Calculated properties

1. NbRuAl (Cmcm): r2SCAN density 7.751 g/cm^3, ⟨d$_{NN}$⟩ 2.626 Å, a-axis lattice constant 4.194 Å, b-axis length 8.668 Å, unit cell dimension c 5.208 Å, average distance from the Nb site to its 15 nearest neighbors 3.008 Å
2. K2LiIrH6 (P-3m1): HSE06 density 3.311 g/cm^3, ⟨d$_{NN}$⟩ 1.938 Å, a-axis lattice constant 5.762 Å, unit cell dimension c 4.943 Å, average distance from the Li site to its 6 nearest neighbors 2.021 Å
3. ordered SrBr$_{0.75}$Cl$_{1.25}$ (Pm): HSE06 density 3.245 g/cm^3, ⟨d$_{NN}$⟩ 2.975 Å, a-axis lattice constant 7.543 Å, b-axis length 4.669 Å, unit cell dimension c 11.15 Å, β (conventional cell) 90.34 °
4. GaAl$_4$P$_2$N$_3$ (C2): r2SCAN density 3.378 g/cm^3, ⟨d$_{NN}$⟩ 2.005 Å, a-axis lattice constant 10.60 Å, b-axis length 4.804 Å, unit cell dimension c 7.589 Å, β (conventional cell) 134.2 °
5. K2CrH5 (P4/mmm): HSE06 (remark: not the ground state) density 1.737 g/cm^3, ⟨d$_{NN}$⟩ 2.008 Å, a-axis lattice constant 6.001 Å, unit cell dimension c 3.589 Å, mean nearest-neighbour (NN) distance of potassium for a coordination number of 10 2.845 Å
6. LuRh$_2$PtB (P4/mmm): PBEsol density 13.59 g/cm^3, ⟨d$_{NN}$⟩ 2.249 Å, a-axis lattice constant 4.156 Å, unit cell dimension c 4.151 Å, average distance from the Lu site to its 12 nearest neighbors 2.938 Å
7. HgIn$_4$As$_4$Se (R3m): r2SCAN density 6.006 g/cm^3, ⟨d$_{NN}$⟩ 2.623 Å, a-axis lattice constant 4.327 Å, unit cell dimension c 53.14 Å, average distance from the Se site to its 4 nearest neighbors 2.705 Å
8. rocksalt SbAl: PBEsol density 5.339 g/cm^3, ⟨d$_{NN}$⟩ 2.849 Å, a-axis lattice constant 5.699 Å, average distance from the Sb site to its 12 nearest neighbors 3.439 Å [measured: SbAl (cubic, F-43m): density 4.26 g/cm³ (298 K)]
9. Mg$_2$YAg (F$\bar{4}$3m): r2SCAN density 4.580 g/cm^3, ⟨d$_{NN}$⟩ 3.069 Å, a-axis lattice constant 7.086 Å, average distance from the Y site to its 8 nearest neighbors 3.069 Å
10. V3CN2 (Ima2): r2SCAN density 5.690 g/cm^3, ⟨d$_{NN}$⟩ 1.928 Å, a-axis lattice constant 5.388 Å, b-axis length 8.481 Å, unit cell dimension c 4.927 Å, mean first-shell distance at the V site 2.007 Å
11. ordered Mo$_{0.75}$W$_{0.25}$O$_3$ (Pm): HSE06 density 4.905 g/cm^3, ⟨d$_{NN}$⟩ 1.757 Å, a-axis lattice constant 3.970 Å, b-axis length 7.320 Å, unit cell dimension c 7.732 Å, β (conventional cell) 90.01 °
12. TaIr (Cmcm): r2SCAN density 18.89 g/cm^3, ⟨d$_{NN}$⟩ 2.616 Å, a-axis lattice constant 2.959 Å, b-axis length 10.10 Å, unit cell dimension c 4.392 Å, d$_{min}$(Ir–any atom) 2.616 Å